Q: What does HSE03 give for Li6TaNbO8 (P-1) (remark: doubtful: it includes the strain energy of another functional's geometry)?
A: The mixing energy relative to Li3TaO4 and Li3NbO4 in the C2/m structure is 0.101 meV atom⁻¹.